{"compound": "In3GaP3As", "space_group": "Amm2", "method": "DFT-PBEsol", "lowest ω_opt(Γ) (< 0 if imaginary) [cm^-1]": 50.71}
{"compound": "hafnium titanium vanadium nitride (HfTiVN3)", "space_group": "Imm2, orthorhombic", "method": "PET-OMat-S (machine-learned potential)", "lowest ω_opt(Γ) (< 0 if imaginary) [cm^-1]": 124.3}
{"compound": "LaHBrI", "space_group": "R3m, rhombohedral", "method": "vdW-DF-cx", "lowest ω_opt(Γ) (< 0 if imaginary) [cm^-1]": 86.87}
{"compound": "Sc3Ru2Au intermetallic", "space_group": "Cmmm, orthorhombic", "method": "DFT-PBEsol", "lowest ω_opt(Γ) (< 0 if imaginary) [cm^-1]": 89.27, "electron-phonon coupling constant λ": 0.095, "average distance an electron travels between collisions at room temperature [nm]": 32.95}
{"compound": "Li3Lu2ScPt3Sn3", "space_group": "Imm2, orthorhombic", "method": "PET-OMAD-S (machine-learned potential)", "lowest ω_opt(Γ) (< 0 if imaginary) [cm^-1]": 49.28}
{"compound": "α-V2O5", "space_group": "Pmmn, orthorhombic", "system": "+2.25% shear, axes [010] and [100]", "expt.": "unstrained V2O5 (Pmmn): electronic permittivity = 4, refractive index = 2.42", "method": "DFT-PBEsol", "lowest ω_opt(Γ) (< 0 if imaginary) [cm^-1]": 63.61, "average electronic part of the relative permittivity": 5.457, "static refractive index n(0) averaged over directions": 2.336}
{"compound": "tantalum niobium hafnium nitride (TaNb2HfN4)", "space_group": "Pmm2, orthorhombic", "method": "DFT-PBEsol", "lowest ω_opt(Γ) (< 0 if imaginary) [cm^-1]": 150.7, "electron-phonon coupling constant λ": 0.247, "average distance an electron travels between collisions at room temperature [nm]": 7.343}
{"compound": "rock-salt BaO", "space_group": "Fm-3m, cubic", "system": "ε_biax = +2.4% in the (001) plane, all other strains zero", "expt.": "unstrained BaO (Fm-3m): electronic permittivity = 4 (298 K), refractive index = 1.98 (at 589 nm, made by fusion)", "method": "DFT (LDA)", "lowest ω_opt(Γ) (< 0 if imaginary) [cm^-1]": 17.00, "average electronic part of the relative permittivity": 4.264, "static refractive index n(0) averaged over directions": 2.065, "optical birefringence (extraordinary minus ordinary)": 0.016}
{"compound": "Rb2NaInI4", "space_group": "P2/m", "system": "+1.5% biaxial strain in the (100) plane", "method": "DFT-PBEsol", "lowest ω_opt(Γ) (< 0 if imaginary) [cm^-1]": 21.64, "average electronic part of the relative permittivity": 3.744, "static refractive index n(0) averaged over directions": 1.935}
{"compound": "Au4In2Sn3BiSb2", "space_group": "I-42m, tetragonal", "method": "DFT-PBEsol", "lowest ω_opt(Γ) (< 0 if imaginary) [cm^-1]": 33.19}
{"compound": "CdZn3S3Te", "space_group": "P3m1", "system": "+1.5% uniaxial strain along [1-100], other dimensions held", "method": "Stillinger-Weber (force field)", "lowest ω_opt(Γ) (< 0 if imaginary) [cm^-1]": 55.52}
{"compound": "WNb2 intermetallic", "space_group": "P-1, triclinic", "method": "DFT-PBEsol", "lowest ω_opt(Γ) (< 0 if imaginary) [cm^-1]": 115.1}
{"compound": "B3N2P", "space_group": "Imm2, orthorhombic", "method": "MACE-MPA-0 (machine-learned potential)", "lowest ω_opt(Γ) (< 0 if imaginary) [cm^-1]": 273.4}
{"compound": "barium lead magnesium oxide (BaPb2MgO)", "space_group": "P4/mmm, tetragonal", "method": "MACE-MPA-0 (machine-learned potential)", "lowest ω_opt(Γ) (< 0 if imaginary) [cm^-1]": -234.4}
{"compound": "Sr5CaAg4Li2", "space_group": "C2/m", "method": "DFT-PBEsol", "lowest ω_opt(Γ) (< 0 if imaginary) [cm^-1]": 37.49}
{"compound": "Hf4ZnC2S", "space_group": "P-6m2, hexagonal", "method": "DFT-PBEsol", "lowest ω_opt(Γ) (< 0 if imaginary) [cm^-1]": 59.55}
{"compound": "Zr5Ta", "space_group": "P-62m", "method": "DFT-r2SCAN", "lowest ω_opt(Γ) (< 0 if imaginary) [cm^-1]": 64.46}
{"compound": "K6O2Te", "space_group": "P-31m, trigonal", "method": "SevenNet-l3i5 (machine-learned potential)", "lowest ω_opt(Γ) (< 0 if imaginary) [cm^-1]": 53.77}
{"compound": "MgMoNi2C", "space_group": "P4/mmm", "system": "on the lattice of MgFeNi2C", "method": "DFT-PBEsol", "lowest ω_opt(Γ) (< 0 if imaginary) [cm^-1]": -241.2}
{"compound": "SrTaP2O8", "space_group": "C2/m", "system": "-1% biaxial strain in the (001) plane", "method": "PET-OMAD-S (machine-learned potential)", "lowest ω_opt(Γ) (< 0 if imaginary) [cm^-1]": 39.01}
{"compound": "L12 NbIr3", "system": "uniaxially strained by +1% along [110]", "method": "DFT-HSE06", "lowest ω_opt(Γ) (< 0 if imaginary) [cm^-1]": 138.1}
{"compound": "yttrium gallium germanide (YGa2Ge2)", "space_group": "I4/mmm, tetragonal", "method": "PET-OMAD-S (machine-learned potential)", "lowest ω_opt(Γ) (< 0 if imaginary) [cm^-1]": -44.03}
{"compound": "Cs2ZrBr5I", "space_group": "I4mm, tetragonal", "system": "ε_biax = +1.6% in the (100) plane, all other strains zero", "method": "DFT-PBEsol", "lowest ω_opt(Γ) (< 0 if imaginary) [cm^-1]": 15.79, "average electronic part of the relative permittivity": 3.653, "static refractive index n(0) averaged over directions": 1.911}
{"compound": "TaNb5As2P4", "space_group": "Imm2, orthorhombic", "system": "(001)-plane biaxial strain: -3%", "method": "PET-OMAD-S (machine-learned potential)", "lowest ω_opt(Γ) (< 0 if imaginary) [cm^-1]": 53.89}